{"formula": "gas-phase DEA reaction SbHCl2 + e⁻ → SbCl2⁻ + H", "xc": "B2GP-PLYP-D3(BJ)//ωB97X-D3(BJ)", "remark": "not checked against measurements; a ground state's spin is unsure", "0 K thermochemical threshold energy [eV]": 0.68}
{"formula": "gas-phase dissociative ionization e⁻ + CoCp(CO)(NH3) → CoCp(CO) + NH3⁺ + 2 e⁻", "xc": "PBE0-D3(BJ)//ωB97X-D3(BJ)", "remark": "not checked against measurements; a ground state's spin is unsure", "0 K thermochemical threshold energy [eV]": 10.54}
{"formula": "gas-phase ion-pair formation e⁻ + WPhF5 → WF5⁻ + Ph⁺ + e⁻", "xc": "ωB97M-V//ωB97X-D3(BJ)", "remark": "not checked against measurements; far from the other functionals", "0 K thermochemical threshold energy [eV]": 8.11}
{"formula": "gas-phase dissociative electron attachment e⁻ + GeH3(iPr) → GeH3 + iPr⁻", "xc": "ωB97M-V//ωB97X-D3(BJ)", "remark": "not checked against measurements", "0 K thermochemical threshold energy [eV]": 3.29}
{"formula": "gas-phase ion-pair formation e⁻ + IrCp(CO)(PF3) → IrCp(CO)⁺ + PF3⁻ + e⁻", "xc": "r²SCAN-D4//ωB97X-D3(BJ)", "remark": "not checked against measurements", "0 K thermochemical threshold energy [eV]": 10.25}
{"formula": "the gas-phase ion-pair formation e⁻ + AsH2(NEtMe) → AsH2⁻ + NEtMe⁺ (rearranged) + e⁻", "xc": "B2GP-PLYP-D3(BJ)//ωB97X-D3(BJ)", "remark": "not checked against measurements", "0 K thermochemical threshold energy [eV]": 6.29}
{"formula": "dissociative attachment (e + PCl → P + Cl⁻, gas phase)", "xc": "ωB97M-V//ωB97X-D3(BJ)", "remark": "not checked against measurements", "0 K thermochemical threshold energy [eV]": -0.15}
{"formula": "the gas-phase dissociative electron attachment e⁻ + InH2Br → InH2⁻ + Br", "xc": "PBE0-D3(BJ)//ωB97X-D3(BJ)", "remark": "not checked against measurements", "0 K thermochemical threshold energy [eV]": 2.34}